Computed values

Crystal & Functional & WF_eff [eV] \\
\hline
HfN on 2.1 nm HfO2 and 0.5 nm SiO2, oxygen plane with 2 C and 1 N & PBEsol interface line-up with HSE06 oxide band edges & 4.38 \\